Calculated properties

Compound; Space group; Case; Method; Remark; Surface energy [J m⁻²]
perite PbBiO2Cl; -; (110) slab, 20.4 Å slab; DFT-PBEsol; -; 0.43
Sc4RhAu2Ag; R-3m; (11-20) slab, 4.7 Å slab; DFT-HSE06; doubtful: it includes the strain energy of another functional's geometry; 1.16
SrMgGa4; P-6m2; (11-20) slab, 11.0 Å slab; DFT-r2SCAN; -; 0.75
ordered AlAs0.6Sb0.4; Cm; (010) slab, 8.3 Å slab; PBEsol+D3; doubtful: it includes the strain energy of another functional's geometry; 0.81
HgZnSSe; Pm; (010) slab, 18.1 Å slab; PET-MAD-S 1.6 (machine-learned potential); -; 0.25
Sc3Cu3SiGe2; P-62m; (10-10) slab, 22.2 Å slab; DFT (LDA); doubtful: it includes the strain energy of another functional's geometry; 1.98
InGa2Al2P5; Cm; (010) slab, 7.8 Å slab; DFT-HSE06; -; 0.84
Sr3Ca5; R-3m; (11-20) surface, 10.0 Å film; optB88-vdW; doubtful: it includes the strain energy of another functional's geometry; 0.51
TeSe5; C2; (100) slab, 10.5 Å slab; DFT (LDA); doubtful: it includes the strain energy of another functional's geometry; 0.60
PtCu2; I41/amd; (001) surface, 11.1 Å film; PET-OMat-S (machine-learned potential); -; 1.73
Y2Pt6Si; C2/m; (100) slab, 9.3 Å slab; DFT-r2SCAN; -; 1.69
Ta3V2Mo3; Immm; (010) surface, 11.2 Å film; HSE12s; doubtful: it includes the strain energy of another functional's geometry; 3.03
MgCdZn2Te4; R3m; (11-20) surface, 4.4 Å film; r2SCAN+D3(BJ)-ATM; doubtful: it includes the strain energy of another functional's geometry; 0.33
YAsSe; Pnma; (010) slab, 3.9 Å slab; DFT-PBEsol; -; 0.70
Sr4PbSe5; I4/m; (100) slab, 19.6 Å slab; PBEsol+D3; doubtful: it includes the strain energy of another functional's geometry; 0.72
K2NaRhF6; Fm-3m; (110) surface, 8.9 Å film; DFT-r2SCAN; -; 0.53
MnIrCoAl; F-43m; (110) slab, 10.3 Å slab; DFT-r2SCAN; -; 2.29
Hf2PdCu2; P4/mbm; (100) surface, 10.2 Å film; SevenNet-0 (machine-learned potential); -; 1.74
Co3PtNi2; P3m1; (11-20) slab, 6.4 Å slab; HSEsol; doubtful: it includes the strain energy of another functional's geometry; 1.86
Ga3AlPSb3; P3m1; (11-20) slab, 10.5 Å slab; DFT-HSE06; -; 0.43
BaPdGeSi2; I4mm; (100) slab, 4.4 Å slab; DFT-PBEsol; -; 0.92
ZnO; Pnma; (100) slab, 8.5 Å slab; DFT-HSE06; -; 0.69
Pb3Sn3SeTe5; P2/m; (110) slab, 7.7 Å slab; DFT (LDA); doubtful: it includes the strain energy of another functional's geometry; 0.47
Nb5IrRh4; P4/mmm; (101) slab, 11.2 Å slab; DFT-r2SCAN; -; 2.63